According to HSE06+D3, InRbTe2 (I4/mcm, No. 140) has an enthalpy of formation of -0.86 eV/atom. According to rev-vdW-DF2, Cu2BaO2 (I4_1/amd, No. 141) has a net magnetization of 0.00 μB per atom. At the r2SCAN meta-GGA level, the (201) surface of SrAg2Ga (Pnma) shows a work function φ of 3.34 eV. According to RPBE, bcc Co(321) surface has a surface formation energy of 2.01 J m-2. In the lab, Co (phase not stated) shows a mean surface energy of 2.282 J/m² (high temperature, printed temperature unit doubtful). At the a learned potential, quasi-harmonic to first order, on a structure that the potential relaxed and DFT didn't level, antiperovskite AlLa3N (Pm-3m, No. 221) shows a linear thermal expansion coefficient α_c at 300 K calculated with a machine learning interatomic potential of 6.4 ppm/K. According to r²SCAN+rVV10, ZnInAlS4 (P21/m) has a G-modulus of 25 GPa and a Young's modulus of elasticity of 63 GPa. At the r²SCAN+rVV10 level, orthorhombic perovskite YLaO3(100) surface shows an IP of 5.44 eV. According to r2SCAN meta-GGA, CaGeO3(132) surface (Cmcm, No. 63) has a surface formation energy of 0.92 J m-2. At the r²SCAN+rVV10 level, ScSbTe3 (P21/m) shows a cell volume per atom of 31.9 Å³ per atom. According to r2SCAN meta-GGA, Zn4AuSc (I-4m2, No. 119) has an enthalpy of formation of -0.28 eV/atom. At the r²SCAN+rVV10 level, Rh2CaO4 (Pnma, No. 62) shows an enthalpy of formation of -1.72 eV/atom. At the r2SCAN meta-GGA level, Ir6NbTi5 (Immm, No. 71) shows a cell volume per atom of 15.0 Å³ per atom. According to r2SCAN meta-GGA, Zr2Hf3Ge3(011) surface (Cmcm, No. 63) has a work function φ of 3.78 eV. According to r²SCAN with spin-orbit coupling, In2GeSe (I-42d, No. 122) has an electronic band gap E_g at the r²SCAN+SOC level of 0.15 eV. At the r2SCAN meta-GGA level, Ca16Ge15O48C(01-2) surface (P-1, No. 2) shows a surface formation energy of 0.96 J m-2. At the r²SCAN+U level, V2Mg2BaO8(0001) surface (P-3, No. 147) shows a surface formation energy of 0.60 J m-2.